Within revTPSS, Sc4Mo3 in #148 is found to have a volume of 18.9 Å³/atom.
HgCd2ZnSb4 in Pc (temperature: 300) was studied in Boltzmann equation in r2SCAN, where its mean lattice thermal conductivity at 300 K by the Boltzmann equation in r2SCAN equals 0.67 W/(m K), its lattice thermal conductivity in its worst direction at 300 K by the Boltzmann equation in r2SCAN equals 0.58 W/(m K), its ratio of the best direction's lattice thermal conductivity to the worst's at 300 K by the Boltzmann equation in r2SCAN equals 1.30, its mean width of the phonons, as a share of their frequency, at 300 K by the Boltzmann equation in r2SCAN equals 4.90 % and its share of the lattice thermal conductivity that is tunnelling between modes at 300 K by the Boltzmann equation in r2SCAN equals 18.50 %.
Within r2SCAN+rVV10, Cs2MgHg2Te4 in #72 is found to have a volume of 37.8 Å³/atom.
Within DFT-HSE06, ZnAs6 in Cm is found to have an energy of formation of -0.04 eV/atom.
Within DFT-HSE06, HgGa2GeAs4 in #121 is found to have a net moment of 0.00 μB/atom.
Within B3LYP, Li2ZnAl2(CN2)5 in #21 is found to have a calculated band gap of 5.39 eV.
Within DFT-HSE06, AlHf6O9N3 in #146 is found to have a calculated least direct gap of 4.85 eV.
Within DFT-HSE06, Te8S in #5 is found to have a calculated band gap of 1.30 eV.